zinc-blende ZnSe [F-43m], vacancy of Se next to a vacancy of Zn, in its lowest form at each charge by DD-r2SCAN (remark: not checked against measurements) → trace of the relaxation volume tensor for q = +1, EF at the VBM 7.3 Å³, relaxation volume at charge +1, Fermi level at the bottom of the conduction band 18.5 Å³, lower bound over defect orientations of the formation energy change per unit tensile biaxial strain in the (001) plane, charge +1, Fermi level at VBM -51 meV/%, (dE_f/dε_∥)_max over orientations, (001) biaxial strain, tension positive, q = +1, EF = E_VBM -12 meV/%, rate of change of the formation energy with uniaxial-stress tensile strain along [110], q = +1, Fermi energy at the valence band edge, lowest value over orientations -38 meV/%, formation energy change per unit tensile strain under [110] uniaxial stress, highest value over orientations, q = +1, EF at the valence band maximum 3 meV/%
gas-phase TS for protolytic formation of In(CH3)2Br from In(CH3)3 and HBr with release of CH4, S = 0 pathway by ωB97X-D3(BJ) → forming H–C bond length 1.67 Å, Mayer bond order of the forming H-C bond 0.22
bare monoclinic ZrO2(001), ordered monolayer of the phosphonic acid C6H7O3P (R-PO(OH)2 → RPO3H* + H*, R = phenyl, H* on a surface anion) by optB88-vdW on rev-vdW-DF2 geometries (remark: not checked against measurements; the surface may rebuild to a lower form; a small difference, which magnifies errors; at one density or more, includes a rearrangement of the surface; at one density or more, protons moved, so the layer isn't quite the equation's product) → differential reaction energy per molecule from 2.48 to 3.73 molecules/nm² (negative = favorable) -3.2 eV
monoclinic HfO2 [P21/c], interstitial H next to interstitial O, net spin 1 μB at charge +2 and 0 μB at charge +1, in a metastable form at charge +2 by DD-r2SCAN (remark: the pair isn't bound at some charges; the carrier changes its orbital on the way; one charge is only metastable; the host also self-traps holes; from an extrapolated curve; such barriers missed their lab check, and real ones can be far lower) → classical barrier for hole capture at charge state +1 (configuration-coordinate diagram) 0.09 eV
gas-phase oxidative addition Ru(CH3)Cp(CO) + CH4 → RuH(CH3)2Cp(CO) by PW6B95-D3(BJ)//ωB97X-D3(BJ) (remark: the same calculation in ωB97M-V missed its lab check on transition metals' reaction enthalpies; a species has a lower, rearranged form; the path may end in a higher isomer of the product) → H(products) − H(reactants) at 298 K 14.4 kJ mol⁻¹
non-crystalline Ga-Zn oxide of metal composition Ga:Zn = 5:1, Ga atom (bonded to 5 O; to 4 O without the defect; 2.43 Å from the defect) at interstitial H (charge -1; as a hydroxyl; nearest metals Ga at 2.4 Å, Ga at 2.5 Å, Ga at 2.9 Å, Ga at 3.0 Å and Ga at 3.2 Å) by DFT-r2SCAN (remark: not checked against measurements; a learned potential made the glass; metals trap two of the electrons; includes a lasting rearrangement of the glass; without the cell's charged background, about 0.2 eV higher per unit of positive charge; with the core hole its sign may differ) → initial-state gallium 1s core-electron binding energy minus its mean value in the film without defects 0.08 eV, initial-state gallium 1s core-electron binding energy minus that of the same atom without the defect -0.30 eV
a free-standing (100) film of 6 cation layers cut from rutile (P42/mnm) GeO2, 2×2 cell, with 3 H2O taken up on each face per 51 Å² cell by r2SCAN+rVV10 (remark: not checked against measurements) → average bond distance in metal layer 1 counting inward from the surface (mean of top and bottom) 1.890 Å, average bond distance in metal layer 2 counting inward from the surface (mean of top and bottom) 1.887 Å, average bond distance in metal layer 3 counting inward from the surface (mean of top and bottom) 1.888 Å
Al2O3/Al0.25Ga0.75N(0001), O atom (bonded to 3 Al at 1.74 to 1.90 Å; 2.2 Å from the defect's centre; 3.0 Å into the amorphous Al2O3 from the interface at the Ga face (0001) of Al0.25Ga0.75N) at an O vacancy (charge 0; 3.6 Å into the amorphous Al2O3 from the interface at the Ga face (0001) of Al0.25Ga0.75N) in a stack by PBEsol ΔSCF on HSE06 geometries (remark: atoms' shifts narrowly missed their lab check; one small model of the interface; the glass has partly ordered) → O 1s binding energy shift relative to the average inside the defect-free amorphous Al2O3 -0.45 eV, ΔE_init(O 1s) relative to the mean binding energy inside defect-free a-Al2O3 -0.40 eV, core-hole relaxation contribution to the O 1s chemical shift vs. the defect-free a-Al2O3 interior average -0.05 eV
aqueous oxidation of the Si-Sb bond of SiH2(OH)-SbH2 (a cluster model of antimony-doped silicon) by ClO⁻, oxidation in a single elementary step, 1 molar etchant, 3 more waters included explicitly by ωB97M-V/SMD//B3LYP-D4 (remark: this method missed its lab check; only the oxidant's O transfer was searched, and its Cl transfer may be much faster) → gas-phase electronic energy term in the Gibbs free energy barrier ΔG‡ at 25 °C -68.1 kJ mol⁻¹, continuum solvation correction ΔΔG_solv to the free-energy barrier at 25 °C 39.8 kJ mol⁻¹, ΔZPE‡ at 25 °C 9.8 kJ mol⁻¹, ΔH‡_thermal (25 °C, excl. ZPE) 0.2 kJ mol⁻¹, −TΔ‡S (25 °C) 54.0 kJ mol⁻¹
Zn/Nb-substituted CaTiO3 in the perovskite structure (1 Ti-site Zn and 2 Ti-site Nb per 8 f.u.), most stable of the configurations tested, unstressed, P1 space group by HSE06 on r2SCAN+rVV10 geometries (remark: not checked against measurements) → theoretical band gap Eg 3.26 eV
amorphous In-Ga-Zn oxide (In:Ga:Zn = 1:1:4), O atom (bonded to 1 In, 1 Ga and 1 Zn; 3.26 Å from the defect) at an O vacancy (charge 0; the missing O was bonded to 2 In and 2 Zn; nearest metals In at 1.5 Å, Zn at 1.8 Å, Zn at 2.2 Å, Ga at 3.0 Å and In at 3.1 Å) by DFT-r2SCAN (remark: such values missed their lab check; a learned potential made the glass) → C_Q (e²qQ/h) of ¹⁷O 3.76 MHz, quadrupolar asymmetry 0.13
zinc-blende GaP, hydrogen–zinc complex (H_i–Zn_Ga), charge -1, spin 1/2, about Cs symmetry, nucleus: Ga with 4 P at 2.34 to 2.37 Å and 1 H at 2.54 Å, 3.85 Å from the atom with the most spin, mean of 2 alike by PBEsol on HSE06 geometries (remark: this charge is never the stable one) → Voronoi atomic spin population ρ 0.019 electrons
the reaction Ni(dmap)2(g) + 3/2 [Al(CH3)2Cl]2(g) → NiAl(s) + 1/2 Al(dmap)(CH3)2(g) + 3/2 Al(dmap)Cl2(g) + 5 CH3(g), dmap: 1-dimethylamino-2-propoxide by r2SCAN+rVV10//rev-vdW-DF2 (remark: this method missed its lab check, putting depositions too far uphill) → reaction energy (electronic) 4.71 eV, free energy of reaction, ΔGr, at 200 °C and a partial pressure of 1 bar for each gas 1.10 eV, free energy of reaction, ΔGr, at 300 °C and a partial pressure of 1 bar for each gas 0.45 eV, free energy of reaction, ΔGr, at 400 °C and a partial pressure of 1 bar for each gas -0.19 eV
α-Al2O3 [R-3c], scandium-for-aluminum substitution (ScAl), charge -1, spin 1/2, about C1 symmetry, nucleus: Sc with 6 O at 2.04 to 2.19 Å, part of the defect and with the most spin by DFT-HSE06 → Voronoi atomic spin population ρ 0.729 electrons, s contribution to the site's PAW-sphere spin magnetisation 0.012 electrons, p-orbital spin population in the atom's PAW sphere 0.012 electrons, d contribution to the site's PAW-sphere spin magnetisation 0.710 electrons
bare Ge(100) in the p(2×2) buckled-dimer reconstruction, surface Ge atom (bonded to 3 Ge, and to Cl of the adsorbate; 0.6 Å below the adsorbate-free surface's top heavy atom) beside intact adsorbed ZrCl4, at a coverage of 0.78/nm² by PBEsol ΔSCF on r2SCAN+rVV10 geometries (remark: its lab check passed, but had no case like this; a 3p hole stands in for the 3d one) → binding energy Eb of the germanium 3d5/2 level with respect to the vacuum level of the surface without adsorbates (calibrated to one measured line) 34.23 eV, Ge 3d5/2 chemical shift referenced to the substrate's own Ge 3d5/2 line 0.40 eV
α-cristobalite SiO2(101) with 4.9 single silanols per nm², reaction O-H* + BH3 → O-BH2* + H2 (first ligand exchange), 1.63 nm² cell by transition-state theory on HSE06-D3(BJ)//r2SCAN+rVV10 with a ωB97M-V cluster correction (remark: r2SCAN+rVV10 missed its lab check on barriers) → log_10 k(300 °C) for barrier crossing by the adsorbed reactant (k in s⁻¹) 3.4, log_10 k(400 °C) for barrier crossing by the adsorbed reactant (k in s⁻¹) 4.6
SiH3SiHSiH3* on Co/Si-terminated CoSi(100) precovered with 8.5 Cl*/nm², in-plane cell area 1.17 nm² by rev-vdW-DF2 (remark: this method missed its lab check on clean surfaces; the surface itself rearranges; the layer rearranges into a higher form than its reference, and a lower one may exist) → formation energy referenced to gas-phase SiH4 and H2 0.10 eV, change in E_ads with respect to the pristine surface (positive = less strongly bound) 3.60 eV
C on N's site with added H near the interface of Al2O3 on GaN(0001), 1.5 Å into the GaN from interface 1, the Ga face, (0001), of GaN against Al2O3 by HISS (remark: one site in one model; its depth differs with its charge; not checked against measurements) → passivation energy referenced to molecular H2 (negative = exothermic, EF at mid-gap of GaN) -0.72 eV
Mo(N(CH3)2)4 adsorbed on Si-terminated tetragonal MoSi2(112) precovered with 4.8 I per nm², 1.65 nm² cell by RPBE//rev-vdW-DF2 (remark: the same calculation in rev-vdW-DF2 missed its lab check on clean surfaces; includes a transfer of charge that depends on the cell, and is probably overstated) → ΔE_ads (negative for stable adsorption) -0.45 eV
ZnGaInO4 [P2/m], cobalt-for-gallium substitution (CoGa), Ga and Zn ordered in rows, charge -1, spin 3/2, about Cs symmetry, nucleus: Zn with 4 O at 1.94 to 2.01 Å, 3.31 Å from the atom with the most spin, mean of 2 alike by DFT-HSE06 (remark: the sign means little, as η is near 1) → CQ(⁶⁷Zn) -8.31 MHz, η_EFG 0.98
P diffusion into the stepped Ru(10-15) surface, 1.0 P atoms/nm², from the most stable surface site to the most stable site 2.15–4.3 Å below the surface by RPBE on rescaled rev-vdW-DF2 geometries (remark: not checked against measurements; a lower route may have been missed) → overall energy barrier without zero-point correction 5.89 eV
alpha-GaN, fluorine–calcium complex (FN–CaGa), charge 0, spin 1/2, about C1 symmetry, nucleus: F with 2 Ga at 1.96 to 1.98 Å and 1 Ca at 2.18 Å, part of the defect, 2.65 Å from the atom with the most spin by DFT-HSE06 (remark: this charge is never the stable one) → Voronoi atomic spin population ρ 0.109 electrons, s contribution to the site's PAW-sphere spin magnetisation 0.008 electrons, p-orbital spin population in the atom's PAW sphere 0.031 electrons
CuCl2(001) facet, reaction Cu(NMe2)2* → Cu vacancy + Cu(NMe2)2(g) at a top Cu atom (originally bonded to 4 Cl), surface area of 1.67 nm² per cell by r2SCAN+rVV10 (remark: not checked against measurements; a lower magnetic state may exist; a state may be metastable; another spin state is close in energy; its electronic state is in doubt) → energy required for desorption of the etch product 2.77 eV
gaseous MgCp(SiMe3)⁺, doublet, cation of: (cyclopentadienyl)(trimethylsilyl)magnesium by ωB97X-D3(BJ) → zero-point energy 5.335 eV